First-principles data

[optB88-vdW//rev-vdW-DF2] SiCl2 on the (110) surface of molybdenum (remark: the same calculation in rev-vdW-DF2 missed its lab check on binding energies): harmonic free energy of adsorption at 10 Pa (200 °C) = -1.68 eV, harmonic free energy of adsorption at 10 Pa (300 °C) = -1.43 eV, harmonic free energy of adsorption at 10 Pa (400 °C) = -1.18 eV